Calculated properties

TASK run on oxygen vacancy near the a-HfO₂/a-Al₂O₃ interface, distance to interface 1 = 1.9 Å, in a-Al₂O₃, Al coordination number 3 (remark: one site in one model; shallow levels aren't counted; a lower structure may be missing) finished: stable charge state at the VBM of amorphous HfO₂ = 2 e, defect charge state with the Fermi level at the conduction band edge of amorphous HfO₂ = 0.00 e
TASK run on V_O–2H complex near the interface of a-HfO₂ on a-SiO₂, at a depth of 1.2 Å in amorphous HfO₂ from interface 1 (remark: one site in one model; shallow levels aren't counted; the passivant doesn't stay bonded at the defect) finished: stable charge state at the VBM of amorphous HfO₂ = 4 e, defect charge state with the Fermi level at the conduction band edge of amorphous HfO₂ = 0.00 e